Q: What does DFT (r2SCAN) give for Sn_Si× (site 1 of 3) in Sn3Si3CGe5 (Cm) (pure-element reservoirs, 36-atom supercell)?
A: The formation energy is 0.42 eV.

Task: estimate the MACE-MPA-0 (machine-learned potential) result for Va_Al× in Al2Pd3Y (P6_3/mmc) (pure-element reservoirs, 36-atom supercell).
Answer: formation energy 2.05 eV

Q: What does DFT (PBEsol) give for a neutral Sb vacancy (site 2 of 3) in Ga3AsSb2 (Pmm2) (24-atom cell, from the pure elements)?
A: The formation energy is 2.55 eV.

Q: What does optB86b-vdW give for a neutral Pb-on-S antisite (next to 6 Pb) in BaPb2S3 (P-3m1) (24-atom cell, from the pure elements) (remark: doubtful: it includes the strain energy of another functional's geometry)?
A: The formation energy is 3.71 eV.

Q: What does MACE-MPA-0 (machine-learned potential) give for C_i× in PtRu2Ta (P4/mmm) (pure-element reservoirs, 32-atom supercell)?
A: The formation energy is 1.17 eV.

Task: estimate the DFT (PBEsol) result for Va_Pd× in PdLuLiGe (F-43m) (pure-element reservoirs, 32-atom supercell).
Answer: formation energy 1.98 eV

Task: estimate the rVV10 result for Va_Te× (site 3 of 6) in Mo3WS2Te6 (Cm) (pure-element reservoirs, 24-atom supercell).
Answer: formation energy 2.72 eV

Q: What does r2SCAN+SOC give for Va_Pd× (site 3 of 3) in CuAu2Pd5 (Pbam) (pure-element reservoirs, 32-atom supercell) (remark: doubtful: it includes the strain energy of another functional's geometry)?
A: The formation energy is 1.20 eV.

Task: estimate the DFT (r2SCAN) result for C_i× in ThAsS (P4/nmm) (pure-element reservoirs, 24-atom supercell) (remark: doubtful).
Answer: formation energy 2.85 eV

Task: estimate the r2SCAN+D3(BJ)+SOC result for a neutral Zr vacancy (site 4 of 4) in HfZr4Se7Te3 (P3m1) (45-atom cell, from the pure elements) (remark: doubtful: it includes the strain energy of another functional's geometry).
Answer: formation energy 8.15 eV

Q: What does MACE-MPA-0+D3(BJ) (machine-learned potential) give for Ti_Nb× (4-fold site) in Nb2TiZnO8 (P2) (pure-element reservoirs, 24-atom supercell) (remark: doubtful: the cell's symmetry or starting geometry may have kept it from a lower structure)?
A: The formation energy is 0.26 eV.

Q: What does hybrid DFT (HSE06) give for Va_S× (site 3 of 3) in Ge6S3SeTe2 (Pm) (pure-element reservoirs, 24-atom supercell) (remark: doubtful: it includes the strain energy of another functional's geometry)?
A: The formation energy is 1.96 eV.